We ran PET-OMat-S (machine-learned potential) on Ga2Ru in Fddd, orthorhombic (at 4.5 GPa) and found that its volume per atom is 14 Å³/atom.
When Zn2La2AsSbO2 in P4mm, tetragonal is calculated with r2SCAN+rVV10, the volume per atom is 20 Å³/atom.